DFT results

crystal  theory  remark  migration energy of the substitutional silicon–ruthenium vacancy complex along [1-100] [eV]  migration energy of the substitutional silicon–ruthenium vacancy complex along [11-2-3] [eV]  migration energy of the Si interstitial or interstitialcy along [1-100] [eV]  migration energy of the Si interstitial or interstitialcy along [11-2-3] [eV]
Si diffusion along the symmetric tilt grain boundary of hcp Ru with boundary plane (11-22) and tilt axis [1-100]  RPBE  the same calculation in r2SCAN missed its lab check  1.62  1.43  2.92  2.58